First-principles data

## reaction CoH(CO)₂(g) + e⁻ → Co(CO)₂(g) + H⁻(g)
r²SCAN-D4//ωB97X-D3(BJ) results
remark: not checked against measurements; the double hybrid and the other functionals disagree
thermodynamic threshold (T = 0 K): 1.51 eV